DFT results

4H-SiC, F in an interstitial position, ground-state structure at each charge state q | HSE06 hybrid DFT (remark: not checked against measurements) | ΔE<sub>f</sub> (q = -1, E<sub>F</sub> = E<sub>VBM</sub>) at a hydrostatic volume change ΔV/V<sub>0</sub> = -1.5%: 195 meV | ΔE<sub>f</sub> (q = -1, E<sub>F</sub> = E<sub>VBM</sub>) at a hydrostatic volume change ΔV/V<sub>0</sub> = +1.5%: -189 meV | change in defect formation energy at -2% biaxial strain in the (001) plane for charge state -1, with the Fermi level at the VBM: 378 meV | change in defect formation energy at +2% biaxial strain in the (001) plane for charge state -1, with the Fermi level at the VBM: -539 meV | change in defect formation energy at -1% strain under uniaxial stress along [100] for charge state -1, most favorable orientation, Fermi level at the VBM: 21 meV | change in defect formation energy at +1% strain under uniaxial stress along [100] for charge state -1, most favorable orientation, Fermi level at the VBM: -125 meV